{"compound": "Ti3Ni/HfO2 gate stack", "method": "r²SCAN with HSE06 band edges", "remark": "a learned potential made the glass; doubtful", "hole barrier [eV]": 4.309}
{"compound": "MoSi/Al2O3 gate stack", "method": "r²SCAN with HSE06 band edges", "remark": "a learned potential made the glass; doubtful", "hole barrier [eV]": 3.98}